Calculations on GeSi3 (P-4m2) with HSE06 hybrid DFT yield a theoretical least direct gap of 1.19 eV.
Calculations on SmRh2Ge2 (P4/nmm) with r2SCAN meta-GGA yield a volume of 18 Å³ per atom.
With r2SCAN meta-GGA, we obtain for Sr6Ce2O9 (C2/m) a formation energy of -3.1 eV per atom.
With r2SCAN meta-GGA, we obtain for Co21PdAl17Te2 (P3m1) (remark: the magnetic order is undecided) a net magnetic moment of 0.3 μB per atom.
With r2SCAN meta-GGA, we obtain for the (310) facet of Ba5SrMg2Si4O16 (C2/m) a surface energy of 0.8 J/m².
Calculations on Sb8Te3 (R-3m) with r2SCAN+D4 yield a theoretical band gap of 0.0 eV.
With r2SCAN meta-GGA, we obtain for CoW3N6 (Cm) a theoretical band gap of 0.0 eV.
With r2SCAN meta-GGA, we obtain for La5Nb2O12 (C2/m) an elongation of the equilibrium shape of 1.48, a flatness of the equilibrium shape of 1.15, a share of the equilibrium shape on its main form of face of 52 %, a mean surface energy of the equilibrium shape of 0.85 J/m², a formation energy of a 5 nm particle of -3.406 eV per atom and a sphericity of the equilibrium shape of 0.88.
With r2SCAN meta-GGA, we obtain for the (0001) facet of NaHfTi2N4 (R-3m) a work function of 2.6 eV.
Calculations on Rb6IrAu5Sb4 (P2/m) with r2SCAN+rVV10 yield a density of 7.05 g/cm³, an energy above competing phases of 121 meV/atom and a cohesive energy of 3.05 eV/atom.
Calculations on Ba2Bi2O5 (P2_1/c) with HSE06 hybrid DFT yield a theoretical least direct gap of 2.95 eV.
With r2SCAN meta-GGA, we obtain for interstitial He in Y4Ir2N (Fd-3m) a change of the cell's net moment with one He atom added of 1.37 μB.